Be2STe3Zn2 (space group Pm, no. 6) was studied in PBEsol (remark: doubtful), where its static permittivity equals 10.
Within LDA, CrMg2O8S (space group Amm2, no. 38) (remark: doubtful) is found to have a mean electron mass of 2.49 electron masses.